{"compound": "Ru substituting for Ti at the coincidence interface of C54 TiSi2(001) with Ti-terminated TiN(111)", "system": "most stable site, one solute atom per 1.38 nm², matched at 7:19 surface cells, rotated by 4.2°, TiN strained by -3.1% and -3.6%, with a the shortest axis and c the longest", "method": "DFT-r2SCAN", "remark": "an idealized interface, with no sites tried inside the TiN; may not be fully relaxed; the host has moments that may be an artifact; the interface was relaxed in a higher electronic state", "minimum Ru-Si distance from the solute [angstrom]": 2.39, "minimum Ru-Ti distance from the solute [angstrom]": 2.91, "QTAIM charge of the Ru solute [e]": -1.27, "m_Hirshfeld of the Ru solute [μ_B]": 0.00, "Voronoi cell volume of the Ru solute [Å^3]": 13.9}